- triclinic CdAuF5 (P-1), -1.5% (001) biaxial strain: HSE theoretical band gap 4.23 eV
- PdCo3SiGe3 (Cm), -0.8% biaxial strain in the (100) plane: r2SCAN+rVV10 theoretical band gap 0.00 eV
- triclinic C20Cl14N4 (P-1), external pressure of 3 GPa: HSE12 theoretical band gap 2.29 eV
- rhombohedral CuScSeTe (R3m), -3% uniaxial strain parallel to [11-20]: HSE theoretical band gap 0.52 eV
- rhombohedral Sc3Y2Ga2N7 (R3m), in the unit cell of Sc3In2Ga2N7: HSE theoretical band gap 1.29 eV
- tetragonal IrNiSi (P4/nmm): PBEsol+DMFT theoretical band gap 0.00 eV
- cubic Rb2MnFeC6N6 (Fm-3m), +1% uniaxial strain parallel to [111]: AM05 theoretical band gap 0.00 eV
- orthorhombic InB3N3P (Amm2): HSE theoretical band gap 0.00 eV